Computed values

According to r2SCAN+rVV10, SrSn3 (No. 164) (NM calculation) has a formation enthalpy of -0.44 eV atom⁻¹.
According to r2SCAN, normal spinel MgIn2S4 has a formation enthalpy of -1.05 eV atom⁻¹.
At the r2SCAN level, Ti2GeWN6 (R3) shows a formation enthalpy of -0.74 eV atom⁻¹.
At the r2SCAN+rVV10 level, CuTaF8 (No. 4) shows a formation enthalpy of -2.76 eV atom⁻¹.
At the r2SCAN level, AlMo3O6 (No. 1) shows a formation enthalpy of -2.12 eV atom⁻¹.
According to r2SCAN, SnMoO4 (No. 15) has a formation enthalpy of -1.85 eV atom⁻¹.
At the r2SCAN level, TiMn7Co16Si8 (No. 225) shows a formation enthalpy of -0.52 eV atom⁻¹.
At the r2SCAN level, Pt2Al3Si (No. 36) shows a formation enthalpy of -0.79 eV atom⁻¹.